Computed values

crystal & symmetry & experiment & functional & result \\
\hline
Ti$_{2}$Ir$_{2}$AlB$_{2}$ & No. 65 & - & DFT-PBE & density ρ 10.54 g/cm^3; energy above the convex hull of competing phases -12 meV atom⁻¹; cohesive energy of the solid 6.85 eV atom⁻¹; total density of states (TDOS) at E$_{F}$ 0.32 per eV per atom \\
LiPt$_{3}$BeZn & No. 156 & - & DFT (r2SCAN) & density ρ 14.61 g/cm^3; cohesive energy of the solid 4.64 eV atom⁻¹; total density of states (TDOS) at E$_{F}$ 0.111 per eV per atom \\
ordered Ba$_{0.5}$Ca$_{0.5}$Ga$_{2}$O$_{4}$ & No. 44 & - & DFT (r2SCAN) & density ρ 4.97 g/cm^3; energy above the convex hull of competing phases -9 meV atom⁻¹; cohesive energy of the solid 5.20 eV atom⁻¹ \\
TaO(PO4) & Cc & - & DFT (r2SCAN) & density ρ 5.45 g/cm^3; energy above the convex hull of competing phases 20 meV atom⁻¹; cohesive energy of the solid 6.44 eV atom⁻¹ \\
NaPt & No. 194 & - & DFT (r2SCAN) & density ρ 7.54 g/cm^3; energy above the convex hull of competing phases 325 meV atom⁻¹; cohesive energy of the solid 3.38 eV atom⁻¹; total density of states (TDOS) at E$_{F}$ 0.42 per eV per atom \\
BiMgO(BO3) & Pnma & - & r²SCAN+rVV10 & density ρ 5.99 g/cm^3; energy above the convex hull of competing phases 81 meV atom⁻¹; cohesive energy of the solid 5.41 eV atom⁻¹ \\
NiPd$_{2}$Be$_{3}$ & No. 123 & - & DFT (r2SCAN) & density ρ 8.00 g/cm^3; energy above the convex hull of competing phases 19 meV atom⁻¹; cohesive energy of the solid 4.56 eV atom⁻¹; total density of states (TDOS) at E$_{F}$ 0.33 per eV per atom \\
Ti$_{2}$PbC & No. 194 & density = 8.55 g/cm³ (theoretical density from lattice parameters) & r²SCAN+rVV10 & density ρ 8.48 g/cm^3; energy above the convex hull of competing phases -37 meV atom⁻¹; cohesive energy of the solid 5.87 eV atom⁻¹; total density of states (TDOS) at E$_{F}$ 0.50 per eV per atom \\
CaCo$_{2}$PdO$_{6}$ & No. 12 & - & DFT (r2SCAN) & density ρ 5.12 g/cm^3; cohesive energy of the solid 4.80 eV atom⁻¹ \\
La$_{7}$Lu & No. 187 & - & r²SCAN+rVV10 & density ρ 6.70 g/cm^3; cohesive energy of the solid 4.27 eV atom⁻¹; total density of states (TDOS) at E$_{F}$ 1.09 per eV per atom \\
YPd2Bi & Fm-3m & - & DFT (r2SCAN) & density ρ 10.36 g/cm^3; energy above the convex hull of competing phases 107 meV atom⁻¹; cohesive energy of the solid 4.41 eV atom⁻¹; total density of states (TDOS) at E$_{F}$ 0.27 per eV per atom \\
YbAgSb$_{2}$ & No. 129 & - & r²SCAN+rVV10 & density ρ 9.11 g/cm^3; energy above the convex hull of competing phases -25 meV atom⁻¹; cohesive energy of the solid 3.37 eV atom⁻¹; total density of states (TDOS) at E$_{F}$ 0.66 per eV per atom \\
Ba2Sr & Cmcm & - & r²SCAN+rVV10 & density ρ 3.33 g/cm^3; cohesive energy of the solid 2.12 eV atom⁻¹ \\
PtZnGe & No. 166 & - & DFT-PBEsol & density ρ 10.70 g/cm^3; total density of states (TDOS) at E$_{F}$ 0.29 per eV per atom \\
ordered K$_{0.25}$Na$_{0.75}$Cl & No. 221 & - & DFT (r2SCAN) & density ρ 2.08 g/cm^3; energy above the convex hull of competing phases 47 meV atom⁻¹ \\
SrBi & No. 63 & - & DFT (r2SCAN) & density ρ 6.62 g/cm^3; energy above the convex hull of competing phases 159 meV atom⁻¹; cohesive energy of the solid 2.90 eV atom⁻¹; total density of states (TDOS) at E$_{F}$ 0.66 per eV per atom \\
LiN & No. 71 & - & DFT (r2SCAN) & density ρ 1.90 g/cm^3; energy above the convex hull of competing phases 124 meV atom⁻¹; cohesive energy of the solid 3.45 eV atom⁻¹; total density of states (TDOS) at E$_{F}$ 0.16 per eV per atom \\
ordered AuGa$_{0.5}$Al$_{1.5}$ & No. 115 & - & DFT-PBEsol & density ρ 8.33 g/cm^3; total density of states (TDOS) at E$_{F}$ 0.30 per eV per atom \\
Ta$_{3}$SeS$_{5}$ & No. 157 & - & r²SCAN+rVV10 & density ρ 7.24 g/cm^3; energy above the convex hull of competing phases 25 meV atom⁻¹; cohesive energy of the solid 5.93 eV atom⁻¹; total density of states (TDOS) at E$_{F}$ 0.50 per eV per atom \\
Ag₂HgSnTe₄ & I4̄2m & - & r²SCAN+rVV10 & density ρ 7.38 g/cm^3; energy above the convex hull of competing phases 93 meV atom⁻¹; cohesive energy of the solid 2.64 eV atom⁻¹ \\
MgPtSi & No. 62 & - & DFT (r2SCAN) & density ρ 8.56 g/cm^3; energy above the convex hull of competing phases 2 meV atom⁻¹; cohesive energy of the solid 4.79 eV atom⁻¹; total density of states (TDOS) at E$_{F}$ 0.27 per eV per atom \\
La$_{2}$ZnO$_{4}$ & No. 139 & - & r²SCAN+rVV10 & density ρ 6.67 g/cm^3; cohesive energy of the solid 6.16 eV atom⁻¹ \\
RaSr2 & P63/mmc & - & DFT (r2SCAN) & density ρ 3.37 g/cm^3; cohesive energy of the solid 1.63 eV atom⁻¹ \\
MgBe2P2 & P-3m1 & - & r²SCAN+rVV10 & density ρ 2.44 g/cm^3; energy above the convex hull of competing phases -89 meV atom⁻¹; cohesive energy of the solid 3.92 eV atom⁻¹ \\
Ta$_{2}$MoB$_{2}$ & No. 127 & - & DFT (r2SCAN) & density ρ 13.14 g/cm^3; energy above the convex hull of competing phases -56 meV atom⁻¹; cohesive energy of the solid 7.55 eV atom⁻¹; total density of states (TDOS) at E$_{F}$ 0.21 per eV per atom \\
Ba$_{5}$Zr$_{5}$Ge$_{2}$S$_{19}$ & No. 12 & - & r²SCAN+rVV10 & density ρ 4.17 g/cm^3; energy above the convex hull of competing phases 27 meV atom⁻¹; cohesive energy of the solid 5.27 eV atom⁻¹ \\
Nb6HgIn & Pm-3 & - & DFT (r2SCAN) & density ρ 9.80 g/cm^3; energy above the convex hull of competing phases 69 meV atom⁻¹; total density of states (TDOS) at E$_{F}$ 1.34 per eV per atom \\
MgBe$_{3}$Ge$_{2}$O$_{8}$ & No. 143 & - & r²SCAN+rVV10 & density ρ 2.75 g/cm^3; energy above the convex hull of competing phases 211 meV atom⁻¹; cohesive energy of the solid 5.52 eV atom⁻¹ \\
BiSiTe$_{3}$ & No. 148 & - & rev-vdW-DF2 & density ρ 6.17 g/cm^3; energy above the convex hull of competing phases -48 meV atom⁻¹ \\
NaAs$_{3}$F$_{10}$ & No. 173 & - & DFT (r2SCAN) & density ρ 3.36 g/cm^3; energy above the convex hull of competing phases -1 meV atom⁻¹; cohesive energy of the solid 3.70 eV atom⁻¹ \\
LaBi$_{3}$O$_{4}$S$_{2}$ & No. 6 & - & DFT (r2SCAN) & density ρ 7.99 g/cm^3; cohesive energy of the solid 4.44 eV atom⁻¹ \\
Na5Li3O4 & P-42m & - & vdW-DF3-opt2 & density ρ 2.49 g/cm^3 \\